Calculations on the Rh3TiZr2 (001) surface [Immm, No. 71] (slab thickness = 14.6 Å) with HSE06 (remark: doubtful: it includes the strain energy of another functional's geometry) yield a γ_surf of 1.63 J m-2. Calculations on the AuInNi2Sb (11-20) surface [P3m1, No. 156] (slab thickness = 8.5 Å) with PBEsol yield a γ_surf of 1.09 J m-2. With PET-OMat-S (machine-learned potential), we obtain for the (100) surface of HgS [Pmmn] (6.3 Å film) a γ_surf of 0.16 J m-2. Calculations on the (001) surface of Ti2TaSi6 [C222] (19.6 Å film) with optB86b-vdW (remark: doubtful: it includes the strain energy of another functional's geometry) yield a γ_surf of 2.24 J m-2. With r²SCAN+rVV10, we obtain for the O6Si2Zr (001) surface [C2/c, No. 15] (slab thickness = 7.6 Å) a γ_surf of 1.82 J m-2. With PBEsol, we obtain for the Fe3Ni5 (11-20) surface [R3m, No. 160] (slab thickness = 4.9 Å) a γ_surf of 2.69 J m-2. With mBEEF, we obtain for the AgMg2Ni (110) surface [P4/mmm, No. 123] (slab thickness = 6.5 Å) (remark: doubtful: it includes the strain energy of another functional's geometry) a γ_surf of 1.10 J m-2. Calculations on the BNi6Sc2 (111) surface [Fm-3m, No. 225] (slab thickness = 13.0 Å) with PBEsol yield a γ_surf of 1.82 J m-2. With r2SCAN, we obtain for the GePdPt (100) surface [I-4m2, No. 119] (slab thickness = 6.0 Å) a γ_surf of 1.24 J m-2. Calculations on the (110) surface of Gd2AgZn [P4/mmm] (5.1 Å film) with HSE06 (remark: doubtful: it includes the strain energy of another functional's geometry) yield a γ_surf of 1.00 J m-2. With HSE06, we obtain for the CuLa2Pd2 (100) surface [Immm, No. 71] (slab thickness = 4.5 Å) (remark: doubtful: it includes the strain energy of another functional's geometry) a γ_surf of 0.96 J m-2. Calculations on the GaIn2Mg3 (010) surface [Cmmm, No. 65] (slab thickness = 13.6 Å) with LDA (remark: doubtful: it includes the strain energy of another functional's geometry) yield a γ_surf of 0.71 J m-2. With r2SCAN, we obtain for the Se3Sn (100) surface [P21/m, No. 11] (slab thickness = 5.6 Å) a γ_surf of 0.09 J m-2. Calculations on the BrCl2Cs3 (11-20) surface [P-3m1, No. 164] (slab thickness = 12.4 Å) with PET-OMat-S+D3(BJ) (machine-learned potential) yield a γ_surf of 0.25 J m-2. Calculations on the Cr2MoW3 (101) surface [P4/mmm, No. 123] (slab thickness = 5.8 Å) with MACE-MPA-0 (machine-learned potential) yield a γ_surf of 3.37 J m-2. With PET-OMAD-S+D3(BJ) (machine-learned potential), we obtain for the tetragonal barium yttrium tantalate (100) surface (slab thickness = 5.9 Å) a γ_surf of 1.43 J m-2. With PBEsol, we obtain for the CuNiSn6 (11-20) surface [R-3, No. 148] (slab thickness = 9.3 Å) a γ_surf of 0.72 J m-2. Calculations on the Cs2Po5 (001) surface [C2/m, No. 12] (slab thickness = 10.6 Å) with HSE06 (remark: doubtful: it includes the strain energy of another functional's geometry) yield a γ_surf of 0.13 J m-2. Calculations on the AuBaGa2Mg (010) surface [Imm2, No. 44] (slab thickness = 11.4 Å) with PBEsol yield a γ_surf of 0.85 J m-2. Calculations on the NiS4V2 (010) surface [C2/m, No. 12] (slab thickness = 7.9 Å) with LDA (remark: doubtful: it includes the strain energy of another functional's geometry) yield a γ_surf of 1.03 J m-2. With LDA (VWN), we obtain for the CuIr8 (110) surface [I4/mmm, No. 139] (slab thickness = 11.4 Å) (remark: doubtful: it includes the strain energy of another functional's geometry) a γ_surf of 3.41 J m-2. Calculations on the Al2CoSi2 (010) surface [C2/m, No. 12] (slab thickness = 3.7 Å) with HSE06 (remark: doubtful: it includes the strain energy of another functional's geometry) yield a γ_surf of 1.58 J m-2. With PET-OMat-S+D3(BJ) (machine-learned potential), we obtain for the Cs2H2Pd (001) surface [Pnnm, No. 58] (slab thickness = 16.3 Å) a γ_surf of 0.25 J m-2. With LDA, we obtain for the CoFeNi3 (11-20) surface [R3m, No. 160] (slab thickness = 6.1 Å) (remark: doubtful: it includes the strain energy of another functional's geometry) a γ_surf of 3.38 J m-2. With r²SCAN+SOC, we obtain for the Ba2Bi2Sn (001) surface [Immm, No. 71] (slab thickness = 15.3 Å) a γ_surf of 0.71 J m-2. Calculations on the Ca2MgSe3 (100) surface [Immm, No. 71] (slab thickness = 8.1 Å) with LDA (remark: doubtful: it includes the strain energy of another functional's geometry) yield a γ_surf of 0.93 J m-2. Calculations on the As2Ga2In3Sb3 (100) surface [I-4m2, No. 119] (slab thickness = 8.7 Å) with r2SCAN yield a γ_surf of 0.48 J m-2. With r²SCAN+rVV10, we obtain for the Al4CoRu3 (100) surface [I4/mmm, No. 139] (slab thickness = 8.3 Å) a γ_surf of 2.74 J m-2. Calculations on the Al3AsGaP3 (11-20) surface [P3m1, No. 156] (slab thickness = 9.7 Å) with PBEsol yield a γ_surf of 0.81 J m-2. With SG4, we obtain for the GeLaNNi2 (100) surface [Cmcm, No. 63] (slab thickness = 7.3 Å) (remark: doubtful: it includes the strain energy of another functional's geometry) a γ_surf of 1.68 J m-2. Calculations on the (10-10) surface of Zr3FeAl3Si2 [P-62m] (22.8 Å film) with PBEsol yield a γ_surf of 1.72 J m-2. Calculations on the (110) surface of Mg2SeTe [P4/mmm] (17.1 Å film) with LDA (remark: doubtful: it includes the strain energy of another functional's geometry) yield a γ_surf of 0.33 J m-2.